Calculations on Hf on Al's site next to Hf on Al's site in wurtzite AlN (P63mc) (charge -1, spin 1/2, about Cs symmetry, nucleus: Al with 4 N at 1.77 to 1.90 Å, 3.32 Å from the atom with the most spin) with r2SCAN on HSE06 geometries yield a ²⁷Al quadrupolar coupling constant of -4.84 MHz and a Voronoi spin population of the atom of 0.011 electrons.

With r2SCAN, we obtain for an O atom (neighbours Zn at 2.12 Å (which has 5 O), In at 2.13 Å (6 O), In at 2.14 Å (6 O), In at 2.26 Å (4 O); 3.0 Å from the defect) at an O vacancy holding one H (charge -1; as H on metal; the missing O was bonded to 4 In; nearest metals In at 2.0 Å, In at 2.4 Å, Zn at 2.6 Å, In at 2.8 Å and In at 2.8 Å) in non-crystalline In–Ga–Zn oxide with [In]:[Ga]:[Zn] = 10:1:1 (remark: such values missed their lab check; a learned potential made the glass; it may ionize in a larger cell; metals trap two of the electrons, and in HSE06 such forms are almost never as stable as charge +1; includes a lasting rearrangement of the glass) a ¹⁷O quadrupole coupling constant (C_Q) of 2.63 MHz and an electric-field-gradient (EFG) asymmetry η of 0.75.

Calculations on BAs (F-43m) (in shear on (111) along [1-10], other stresses relaxed) with RPBE yield a true shear stress at a shear strain of 1.4% of 1.56 GPa, a true shear stress at a shear strain of 3.5% of 3.86 GPa, a true shear stress at a shear strain of 7% of 7.60 GPa, a true shear stress at a shear strain of 10.5% of 11.1 GPa, a true shear stress at a shear strain of 14% of 14.1 GPa and a true shear stress at a shear strain of 17.5% of 16.3 GPa.

With rev-vdW-DF2 on r2SCAN+rVV10 geometries, we obtain for one hydrogen atom on free-standing monolayer hexagonal BN with a Stone–Wales defect (side-asymmetric relaxed defect, upper side defined by convention) (remark: r2SCAN+rVV10 missed the one such barrier measured; the atom heals the defect; the atom probably desorbs more easily than it passes; partly strain, at r2SCAN+rVV10's lattice constant) a penetration barrier from the upper side, relative to the initially adsorbed state of 1.41 eV and a barrier to pass through the sheet from where it lands, from below of 1.66 eV.

With PBEsol on HSE06 geometries, we obtain for Rh on Si's site in 4H-SiC (P63mc) (4H polytype, charge -2, spin 3/2, on the hexagonal site of Si, about C3v symmetry, nucleus: Si with 4 C at 1.82 to 1.91 Å, 3.09 Å from the atom with the most spin, mean of 3 alike) a Voronoi spin population of the atom of 0.026 electrons.

With r2SCAN, we obtain for Ga migration by the vacancy mechanism in TiN (Fm-3m) (on N's site, paired with a vacancy of N) a QB(Ga, TS) from Bader charge analysis of -0.59 e, a transition-state gallium magnetic moment of 0 μ_B, a saddle-point relaxation volume of 17.9 Å³, a closest Ga-N contact in the saddle-point configuration of 1.88 Å and a closest Ga-Ti contact in the saddle-point configuration of 2.32 Å.

Calculations on gaseous Si(CF3)Cl (name: chloro(trifluoromethyl)silicon) with binary-encounter-Bethe (BEB) theory on G0W0 levels//ωB97X-D3(BJ) (remark: not checked against measurements) yield a total electron impact ionisation cross-section at 12 eV of 0.238 Å², a total electron impact ionisation cross-section at 15 eV of 1.01 Å², a total electron impact ionisation cross-section at 20 eV of 3.03 Å², a total electron impact ionisation cross-section at 30 eV of 6.59 Å², a total electron impact ionisation cross-section at 50 eV of 9.91 Å² and a total electron impact ionisation cross-section at 70 eV of 11.0 Å².

With LDA, we obtain for 1L-Ga₂Te₃ (α-In₂Se₃ type) (sixfold-coordinated metals with the central anion layer centred (AbCaB stacking), FE lattice constants) (remark: not checked against measurements; rough, as the gap is nearly or fully closed; the gap closes away from the polar form, so it's sensitive to the k-mesh; the polar form is unstable) an energy difference ΔE with respect to the polar phase of 217.28 meV per 5-atom cell.